First-principles data

crystal  space group  functional  reflectance (450 nm) [%]  reflectance (550 nm) [%]  reflectance (633 nm) [%]  reflectance (650 nm) [%]
La3Rh2Ge3  Cmcm  r2SCAN meta-GGA  47  48  48  48
CaPdGe3  P2/m  r2SCAN meta-GGA  51  49  49  50
Ir2VTaCa  I-4m2, tetragonal  r2SCAN meta-GGA  42  45  45  45
Cd3Ce  Fm-3m, cubic  r2SCAN meta-GGA  47  54  57  57
PbZn5Ce2  Cmcm, orthorhombic  r2SCAN meta-GGA  50  50  54  55
Ga2PdMgBa  Imm2, orthorhombic  r2SCAN meta-GGA  54  64  62  60
Bi2SbTe  R-3m, rhombohedral  r2SCAN+rVV10  90  89  88  88
La3Se2S  P-3m1, trigonal  r2SCAN+rVV10  18  20  48  55
Co3IrSe8  C2/m  r2SCAN+rVV10  47  48  47  46
Sr3Sc2ZrAs6  C2/m  r2SCAN+rVV10  28  36  36  36
RhRuTiHf  F-43m, cubic  r2SCAN meta-GGA  46  44  46  48
SrRhSb  P21/c  r2SCAN+rVV10  41  46  49  49